{"compound": "free-standing (112) slab of tetragonal (P42/nmc) Hf0.5Zr0.5O2 with 8 cation layers", "system": "orientation given in the axes of a 3.6 × 3.6 × 5.2 Å cell, Hf planes alternating with Zr planes, 3 HCl per surface, in-plane cell area 37 Å²", "method": "r²SCAN+rVV10", "remark": "not checked against measurements; it may have no barrier to the lower form; only metastable", "surface formation energy (mean of both faces, relative to the crystal and free HCl at 0 K) [J m-2]": -0.3, "energy above the monoclinic bulk (space group P21/c), with HCl referenced to the free molecule at 0 K [meV per cation]": 3.9, "energy relative to the most stable structure found for this film [meV per cation]": 57}